DFT (LDA) gives HgCdSSe (P63mc, No. 186) a computed band gap of 0.00 eV.
GW (G0W0@r²SCAN) gives Sn2Pb3Se2Te3 (R3m, No. 160) a computed band gap of 0.55 eV.
DFT (LDA) gives H (I4/mmm, No. 139) (at 2 GPa) a computed band gap of 6.55 eV. As measured, H2 (solid, P63/mmc) has an optical gap of 10.9 eV (electronic excitation threshold at zero pressure).
DFT-PBEsol gives Cs2PbClI4Br (I4mm, No. 107) a computed band gap of 0.00 eV.
DSH gives K3NaH2O2Cl2 (Pm, No. 6) a computed band gap of 8.35 eV.
DFT-HSE06 gives Ir2In2B (Immm, No. 71) a computed band gap of 0.00 eV.
DFT-HSE06 predicts that Rb2Li2SeTe (P4mm, No. 99) (same cell size and shape as K2Li2SeTe) has a computed band gap of 3.36 eV.
DFT-HSE06 predicts that B20 NiSi (P213, No. 198) ((001) in-plane biaxial strain of -3%) has a computed band gap of 0.00 eV. Experimentally, unstrained NiSi (Pnma) has a band gap of 0 eV (metallic, no gap).
HISS+SOC gives Mg3Zr (P-6m2, No. 187) a computed band gap of 0.00 eV.
DFT-PBEsol gives Rh3PtB4 (C222, No. 21) (remark: doubtful: it relaxed to a cell whose proportions differ from the given one's by over 8%) a computed band gap of 0.00 eV.
DFT-PBEsol gives Te (P3121, No. 152) (+1% [0001] uniaxial strain, lateral dimensions fixed) (remark: doubtful: it relaxed to a cell whose proportions differ from the given one's by over 8%) a computed band gap of 0.00 eV. When unstrained Te (P3121) is measured, the band gap is 0.34 eV (crystalline Te).
DD-RSH-CAM gives CrCdInF6 (P312, No. 149) a computed band gap of 6.28 eV.
DFT-r2SCAN predicts that ScAuO2 (R-3m, No. 166) ((0001) in-plane biaxial strain of +2%) has a computed band gap of 2.38 eV.
DFT-HSE06 predicts that RbLaSnBr6 (P312) has a computed band gap of 4.27 eV.
DFT-HSE06 gives Pb2Ge2SeTe3 (R-3m, No. 166) a computed band gap of 0.59 eV.
r²SCAN+D3(BJ)-ATM+SOC predicts that NaMgSbO4 (I-4) (at 20 GPa) has a computed band gap of 2.45 eV.